crystal  space group  case  theory  quadrupole coupling eQVzz/h of ¹⁷O [MHz]  net spin on the atom (in its Voronoi cell) [electrons]
hafnium silicate  I4$_1$/amd, tetragonal  Ti-Al pair (TiHf–AlSi), charge +1, spin 1, about C1 symmetry, nucleus: O with 1 Al at 1.76 Å, 1 Ti at 1.95 Å and 1 Hf at 2.81 Å, 2.89 Å from the atom with the most spin  r2SCAN on HSE06 geometries  -9.14  0.603